DFT results

1. NbMoWReSe$_8$ [#25], biaxial ε$_∥$ = +1.5%, (010) plane: HSE12 calculated band gap 0.00 eV
2. Fe$_{13}$Co$_2$ [#12]: PET-OMat-S (machine-learned potential) (remark: without LO-TO splitting) ω$_{max}$(Γ) 301 cm^-1